r²SCAN gives AgVWO6 in P-31c, No. 163 an electron occupation of the 4d subshell per silver atom of 9.7, a barycentre of the filled part of the Ag 4d band referenced to the valence band edge Ev of -1.76 eV, an electron occupation of the 3d subshell per vanadium atom of 2.8, a barycentre of the filled part of the V 3d band referenced to the valence band edge Ev of -4.87 eV, an electron occupation of the 5d subshell per tungsten atom of 3.0 and a barycentre of the filled part of the W 5d band referenced to the valence band edge Ev of -5.78 eV.
r²SCAN+U predicts that K4La3PuO8 in R-3m has an electron occupation of the 3p subshell per potassium atom of 5.9, a barycentre of the filled part of the K 3p band referenced to the valence band edge Ev of -14.73 eV, an electron occupation of the 5d subshell per lanthanum atom of 1.2, a barycentre of the filled part of the La 5d band referenced to the valence band edge Ev of -3.77 eV, an electron occupation of the 4f subshell per lanthanum atom of 0.2 and a barycentre of the filled part of the La 4f band referenced to the valence band edge Ev of -2.95 eV.
r²SCAN predicts that Au4In2SnBi in Fmmm, No. 69 has an electron occupation of the 6p subshell per bismuth atom of 3.2 and an occupied Bi 6p band center relative to the Fermi level of -3.33 eV.
r²SCAN gives ScRhP in P21/m, No. 11 an electron occupation of the 3d subshell per scandium atom of 1.9, an occupied Sc 3d band center relative to the Fermi level of -2.45 eV, an electron occupation of the 4d subshell per rhodium atom of 8.4, an occupied Rh 4d band center relative to the Fermi level of -2.90 eV, an electron occupation of the 3p subshell per phosphorus atom of 3.8 and an occupied P 3p band center relative to the Fermi level of -4.37 eV.
r²SCAN predicts that La5CO4 in I4/m, No. 87 has an electron occupation of the 5d subshell per lanthanum atom of 1.7, an occupied La 5d band center relative to the Fermi level of -3.07 eV, an electron occupation of the 4f subshell per lanthanum atom of 0.2, an occupied La 4f band center relative to the Fermi level of -2.87 eV, an electron occupation of the 2p subshell per carbon atom of 3.0 and an occupied C 2p band center relative to the Fermi level of -1.86 eV.
r²SCAN predicts that TiWCr2 in Fm-3m, No. 225 has an electron occupation of the 3d subshell per titanium atom of 2.9, an occupied Ti 3d band center relative to the Fermi level of -1.80 eV, an electron occupation of the 5d subshell per tungsten atom of 5.0, an occupied W 5d band center relative to the Fermi level of -2.48 eV, an electron occupation of the 3d subshell per chromium atom of 5.2 and an occupied Cr 3d band center relative to the Fermi level of -1.75 eV.
r²SCAN gives BaNb3S6 in P63/mcm, No. 193 an electron occupation of the 5p subshell per barium atom of 6.0, an occupied Ba 5p band center relative to the Fermi level of -13.63 eV, an electron occupation of the 4d subshell per niobium atom of 4.1, an electron occupation of the 3p subshell per sulfur atom of 4.6 and an occupied S 3p band center relative to the Fermi level of -3.57 eV.
r²SCAN gives Y2AgGa in Fm-3m, No. 225 an electron occupation of the 4d subshell per yttrium atom of 2.0, an occupied Y 4d band center relative to the Fermi level of -2.15 eV, an electron occupation of the 4d subshell per silver atom of 9.7, an occupied Ag 4d band center relative to the Fermi level of -5.32 eV, an electron occupation of the 4s subshell per gallium atom of 1.2 and an occupied Ga 4s band center relative to the Fermi level of -6.33 eV.
r²SCAN predicts that Cu2GeTeSe2 in Imm2, No. 44 has an electron occupation of the 3d subshell per copper atom of 9.8, an occupied Cu 3d band center relative to the Fermi level of -2.41 eV, an electron occupation of the 4s subshell per germanium atom of 1.4, an occupied Ge 4s band center relative to the Fermi level of -10.02 eV, an electron occupation of the 4p subshell per germanium atom of 2.3 and an electron occupation of the 5s subshell per tellurium atom of 1.8.
r²SCAN+rVV10 gives AuSn3Te2 in I4/mmm, No. 139 an electron occupation of the 5d subshell per gold atom of 9.6, an occupied Au 5d band center relative to the Fermi level of -4.62 eV, an electron occupation of the 5s subshell per tin atom of 1.8, an occupied Sn 5s band center relative to the Fermi level of -6.62 eV, an electron occupation of the 5p subshell per tin atom of 2.2 and an occupied Sn 5p band center relative to the Fermi level of -3.56 eV.
r²SCAN gives Li3YBi2 in P-3m1, No. 164 an electron occupation of the 4d subshell per yttrium atom of 1.9, an electron occupation of the 6s subshell per bismuth atom of 1.7, an occupied Bi 6s band center relative to the Fermi level of -11.18 eV, an electron occupation of the 6p subshell per bismuth atom of 4.4 and an occupied Bi 6p band center relative to the Fermi level of -2.67 eV.
r²SCAN predicts that Zr4Ti3 in P63/m, No. 176 has an electron occupation of the 4d subshell per zirconium atom of 3.2, an occupied Zr 4d band center relative to the Fermi level of -1.60 eV, an electron occupation of the 3d subshell per titanium atom of 2.8 and an occupied Ti 3d band center relative to the Fermi level of -1.31 eV.
r²SCAN gives Nb5GaSb2 in I4/mcm, No. 140 an electron occupation of the 5s subshell per antimony atom of 1.3, an occupied Sb 5s band center relative to the Fermi level of -10.88 eV, an electron occupation of the 5p subshell per antimony atom of 3.3 and an occupied Sb 5p band center relative to the Fermi level of -4.41 eV.
r²SCAN gives Ti2Ni2Pd in P4/mbm, No. 127 an electron occupation of the 3d subshell per titanium atom of 2.9, an occupied Ti 3d band center relative to the Fermi level of -2.23 eV, an electron occupation of the 3d subshell per nickel atom of 8.8, an occupied Ni 3d band center relative to the Fermi level of -2.50 eV, an electron occupation of the 4d subshell per palladium atom of 9.2 and an occupied Pd 4d band center relative to the Fermi level of -3.38 eV.
r²SCAN+rVV10 predicts that Pb3CdI2Cl6 in C2/m, No. 12 has an electron occupation of the 6s subshell per lead atom of 2.0, a barycentre of the filled part of the Pb 6s band referenced to the valence band edge Ev of -6.57 eV, an electron occupation of the 6p subshell per lead atom of 1.4, an electron occupation of the 4d subshell per cadmium atom of 10, a barycentre of the filled part of the Cd 4d band referenced to the valence band edge Ev of -7.55 eV and an electron occupation of the 5p subshell per iodine atom of 5.2.
r²SCAN predicts that Nb2AuAl in P4/mmm, No. 123 has an electron occupation of the 4d subshell per niobium atom of 4.3, an occupied Nb 4d band center relative to the Fermi level of -2.05 eV, an electron occupation of the 5d subshell per gold atom of 9.5, an occupied Au 5d band center relative to the Fermi level of -5.48 eV, an electron occupation of the 3p subshell per aluminum atom of 2.4 and an occupied Al 3p band center relative to the Fermi level of -3.19 eV.